Simulation summary

When ZrO2, o-phase, Pbca, antipolar (+2% biaxial strain relative to the polar phase's (111) plane, lowest-energy orientation for this phase) is calculated with r²SCAN+rVV10 (remark: not checked against measurements), the ΔE relative to the polar Pca2_1 film is -2.2 meV per formula unit.
We ran PBEsol ΔSCF on r²SCAN+rVV10 geometries on a surface Al atom (bonded to 3 N, and to F of the adsorbate; 0.1 Å below the adsorbate-free surface's top heavy atom) beside intact adsorbed SF6 on bare AlN(10-10) surface (surface coverage 1.08 nm⁻²) (remark: its lab check passed, but had no case like this; its calibration, in a metal, may not carry over; at best metastable, as a reacted form is lower) and found that its EB(Al 2p3/2) (adsorbate-free surface E_vac = 0, calibrated to one experimental line) is 78.33 eV.